Calculated properties

Mg3Au4Sn (Im-3m), Sb substituting for Sn, 1 in 4
functional: HISS
density of states within about 0.4 eV of the Fermi level: 0.225 states/eV per atom

Ca$_{2}$CuNiSi$_{4}$ (Imm2)
functional: DFT-HSE06
volume: 17.9 Å³ per atom

PdNiPtSi2 (Pmc21)
functional: mBEEF
calculated band gap: 0.00 eV

CsLiHgF$_{6}$(11$\bar{2}$0) slab (P312), film thickness 5.5 Å
functional: DFT-r2SCAN
remark: doubtful: the cells may differ in a second way, such as a distortion that only some of them made, so their differences needn't come from the stated change
surface energy: 0.13 J/m²

CuO$_{2}$Br(11$\bar{2}$0) slab (R$\bar{3}$m), film thickness 7.9 Å
functional: DFT-PBEsol
density of states within about 0.2 eV of the Fermi level: 0.748 states/eV per atom
spin polarisation near the Fermi level: -4.99 %
largest spin moment on one atom: 0.299 μB

ordered PtNiGe$_{1.25}$Si$_{0.75}$ (Cm), Fe$_{Ni}$ center (next to 3 Ge and 3 Si), 1 of 8 replaced
functional: HSE12s
density of states within about 0.4 eV of the Fermi level: 0.220 states/eV per atom

CsVSSe$_{2}$(010) slab (P$\bar{1}$), film thickness 19.7 Å
functional: r2SCAN+rVV10
ionization potential: 3.38 eV

Rb$_{2}$MgZn$_{2}$Se$_{4}$(010) slab (C2/m), film thickness 8.0 Å
functional: DFT-HSE06
mean distance to the nearest neighbour: 2.618 Å
distance between the film's outermost nuclei: 6.619 Å
shortest distance between two atoms: 2.285 Å

IrPt$_{2}$CuAl$_{8}$ (C222), neutral V$_{Pt}$ center (next to 8 Al and 2 Ir), 36-atom simulation cell, with respect to the elemental phases
functional: DFT-HSE06
remark: doubtful: it includes the strain energy of another functional's geometry
formation energy: 2.20 eV

La$_{3}$Y$_{2}$ScTe$_{6}$ (C2/m), neutral V$_{Te}$ center (next to 3 La, 2 Sc and 1 Y), 36-atom simulation cell, with respect to the elemental phases
functional: DFT-HSE06
remark: doubtful: it includes the strain energy of another functional's geometry
formation energy: 3.93 eV

V$_{4}$Pd (Fmmm)
functional: DFT-PBEsol
elastic Debye temperature: 364.8 K

ordered Ta$_{1.5}$Nb$_{0.5}$TiC$_{3}$ (P3m1), neutral V$_{Ti}$ center (site 1 of 2), 48-atom simulation cell, with respect to the elemental phases
functional: DFT-PBEsol
formation energy: 6.95 eV

NbSiC$_{2}$(100) slab (Pmn2$_{1}$), film thickness 9.5 Å
functional: MVS
work function: 4.17 eV

Zr$_{3}$Ti$_{2}$Ag(110) slab (P4/mmm), film thickness 8.7 Å
functional: r2SCAN+SOC
density of states within about 0.2 eV of the Fermi level: 1.272 states/eV per atom

Ca$_{3}$Ni$_{8}$In (R3m), neutral V$_{Ni}$ center (site 3 of 4), 36-atom simulation cell, with respect to the elemental phases
functional: DFT (LDA)
remark: doubtful: it includes the strain energy of another functional's geometry
formation energy: 1.49 eV

Cd2Zn3S4Se (I-4m2), (100) surface, 5.9 Å film
functional: DFT-HSE06
calculated smallest direct gap: 2.777 eV